| compound | space group | method | atomic volume [Å3/atom] |
|---|---|---|---|
| Hf1 Pd1 Si1 Zr1 | Pm | r²SCAN | 18 |